DFT results

formula  symmetry  system  functional  remark  electronic DOS in a window of about ±0.2 eV centered on the Fermi energy [states/eV per atom]
Pd4Ag5  I4/mmm  (001)-oriented surface, 4.0 Å film  DFT-r2SCAN  doubtful  0.522